At the r2SCAN+SOC level, the neutral point defect Vac<sub>Mg</sub> in Mg<sub>3</sub>Sc<sub>3</sub>Rh<sub>2</sub> in P-62m (vs. pure elements, 24 atoms/cell) (remark: doubtful: it includes the strain energy of another functional's geometry) shows a defect formation enthalpy ΔH<sub>f</sub> of 1.0 eV.
According to LDA, monoclinic Ag2HgGeO2Te2 in C2, monoclinic (remark: doubtful: it includes the strain energy of another functional's geometry) has a formation enthalpy of -0.5 eV atom⁻¹.
According to SOGGA11, the neutral point defect Vac<sub>Nb</sub> in Y<sub>3</sub>NbO<sub>7</sub> in C222<sub>1</sub> (vs. pure elements, 44 atoms/cell) (remark: doubtful: it includes the strain energy of another functional's geometry) has a defect formation enthalpy ΔH<sub>f</sub> of 15.5 eV.
According to GGA-PBEsol, the neutral point defect Vac<sub>Al</sub> in BaZn<sub>2</sub>Al in R-3m (vs. pure elements, 32 atoms/cell) has a defect formation enthalpy ΔH<sub>f</sub> of 1.0 eV.
According to HSE06, ordered PdPtSi<sub>0.75</sub>Ge<sub>0.25</sub> in I4mm has a density of states N(E) averaged over approximately E<sub>F</sub> ± 0.4 eV of 0.162 states/eV per atom and an E<sub>mix</sub> (ref. PdPtGe and PdPtSi, both P4/nmm) of 2.538 meV per atom.
At the vdW-DF-cx level, the neutral point defect Al<sub>Mn</sub> in TaVMn<sub>2</sub>Ir<sub>2</sub>Al<sub>2</sub> in P-4m2 (32-site supercell) shows a density of states N(E) averaged over approximately E<sub>F</sub> ± 0.4 eV of 0.648 states/eV per atom.
According to r2SCAN+rVV10, the scandium aluminate(010) surface in P2<sub>1</sub>/m (6.5 Å thick film) has an ionization potential of 5.7 eV.
At the BEEF-vdW level, the neutral point defect In<sub>Sc</sub> in MgSc<sub>2</sub>InN in P4/mmm (30-site supercell) shows a density of states N(E) averaged over approximately E<sub>F</sub> ± 0.4 eV of 0.279 states/eV per atom.
At the r²SCAN level, P substituting for O in YCu3O4 in Pm-3n (1 in 16) shows a density of states N(E) averaged over approximately E<sub>F</sub> ± 0.4 eV of 0.380 states/eV per atom.
At the r²SCAN level, the neutral point defect N_i in Mn4NbW in F-43m (24-atom cell) shows a largest host-atom relaxation distance of 0.359 Å.
According to HSEsol, skutterudite NdRu4Sb12 has a density of states N(E) averaged over approximately E<sub>F</sub> ± 0.4 eV of 0.372 states/eV per atom, a DOS spin polarization near E<sub>F</sub> of 1.78 % and a largest single-site spin moment (m<sub>max</sub>) of 3.158 μ_B.
At the r²SCAN level, LaBi<sub>3</sub> in I4/mmm shows an average volume per atom of 32 A^3/atom.
According to optB86b-vdW, the point defect Pt<sub>Ni</sub> in NiAlS<sub>2</sub> in I-42d (Pt doping level: 25%) has a density of states N(E) averaged over approximately E<sub>F</sub> ± 0.4 eV of 0.500 states/eV per atom, a DOS spin polarization near E<sub>F</sub> of -44.14 %, a total spin magnetic moment of the cell of 3.391 μ_B and a largest single-site spin moment (m<sub>max</sub>) of 0.796 μ_B.
At the r2SCAN+D3(BJ) level, the point defect Sn<sub>In</sub> in Bi2Te3-type indium(III) telluride (1 in every 14 substituted) shows an a-axis lattice constant of 4.258 Å, a c-axis lattice parameter of 29.67 Å, an average distance from the dopant site to its 6 nearest neighbors of 3.026 Å and a relative variation of the volume per atom of 0.688 %.
According to r2SCAN+rVV10, RuIr<sub>2</sub>Co in I-4m2 (remark: doubtful: a missing or small moment may come from starting with too little spin, or none) has a formation enthalpy of 0.1 eV atom⁻¹.
According to HSE06, the Ag<sub>2</sub>ZrCl<sub>6</sub>(11-20) surface in R-3 (9.9 Å thick film) has an electron affinity of 4.1 eV.
According to optB88-vdW, the neutral point defect Hf<sub>In</sub> in HfPd<sub>2</sub>In in P4/mmm (32-site supercell) has a density of states N(E) averaged over approximately E<sub>F</sub> ± 0.4 eV of 0.506 states/eV per atom.
At the PBEsol+DMFT level, TaW<sub>2</sub>Mo in F-43m shows a highest long-lived on-site d-electron moment in the paramagnetic (PM) phase of 0.066 μ_B and a largest instantaneous d-shell magnetic moment of 1.720 μ_B.
According to r²SCAN, the Pb<sub>3</sub>Sn<sub>2</sub>SeTe<sub>4</sub>(100) surface in Imm2 (8.9 Å thick film) has an electron affinity of 3.8 eV.
At the HLE17 level, the TiNbNi(010) surface in Ima2 (12.1 Å thick film) shows a work function of 3.8 eV.
At the r²SCAN level, the Hf<sub>6</sub>CN<sub>2</sub>(11-20) surface in P-31m (11.1 Å thick film) shows a density of states N(E) averaged over approximately E<sub>F</sub> ± 0.2 eV of 0.789 states/eV per atom.
At the EAM (force field) level, Co<sub>2</sub>Ni<sub>3</sub> in I4/mmm shows an average volume per atom of 11 A^3/atom.
At the SCAN+rVV10 level, the point defect Cu<sub>Ag</sub> in CaAg<sub>2</sub>O<sub>4</sub> in I4<sub>1</sub>/a (1 in every 8 substituted) (remark: doubtful: it includes the strain energy of another functional's geometry) shows a substitution energy of -1.2 eV.
According to PET-OMat-S (machine-learned potential), LaIrRhSnP in P4/nmm has an elastic stiffness coefficient c<sub>44</sub> of 69.88 GPa, a VRH Poisson's ratio of 0.315, an isotropic aggregate V<sub>P</sub> of 4.622 km/s, a speed of sound (shear waves, polycrystal) of 2.404 km/s and a Θ<sub>D</sub> (elastic) of 299.7 K.
At the SevenNet-l3i5 (machine-learned potential) level, BaSr4Ta4O15 in P3m1 shows a formation enthalpy of -3.0 eV atom⁻¹.
According to r2SCAN+D3(BJ)-ATM, the (010) surface of In3Ga2P2As3 in Cm (4.1 Å film) has an ionization potential of 5.5 eV.
At the r2SCAN+D3(BJ) level, the neutral point defect H<sub>i</sub> in AlB<sub>6</sub>N<sub>7</sub> in C2 (56-site supercell) (remark: doubtful: the cell isn't fully relaxed) shows a total spin magnetic moment of the cell of 1 μ_B and a largest single-site spin moment (m<sub>max</sub>) of 0.172 μ_B.
At the HSE06 level, the Fe<sub>2</sub>CoPt(100) surface in I-4m2 (3.6 Å thick film) shows a calculated bandgap energy of 0.0 eV.
According to r²SCAN, Fr<sub>2</sub>ScAgCl<sub>6</sub> in Fm-3m has a calculated direct gap E<sub>g</sub>,dir of 3.719 eV.
At the PET-MAD-S 1.6 (machine-learned potential) level, the TiIrZn<sub>2</sub>(110) surface in F-43m (10.8 Å thick film) (remark: doubtful: the cell's symmetry or starting geometry may have kept it from a lower structure) shows a surface energy γ of 1.7 J/m^2.
According to PET-MAD-S 1.6 (machine-learned potential), ordered Sc<sub>0.6</sub>In<sub>0.2</sub>Ga<sub>0.2</sub>N in Imm2 has a lowest Γ-point phonon frequency excluding acoustic modes (imaginary reported as negative) of -25.02 cm^-1.
According to GAM, ordered Cd<sub>0.6</sub>Zn<sub>0.4</sub>Te<sub>0.6</sub>Se<sub>0.4</sub> in Cm has a conduction-band effective mass of 0.06 mₑ.